First-principles data

* In4Sb2Te9 (C2/m): r²SCAN+D3(BJ) density 6.407 g/cm³, mean distance to the nearest neighbour 2.932 Å, lattice constant a 7.337 Å, lattice constant b 12.71 Å, lattice constant c 10.29 Å, β of the conventional cell 90.11 °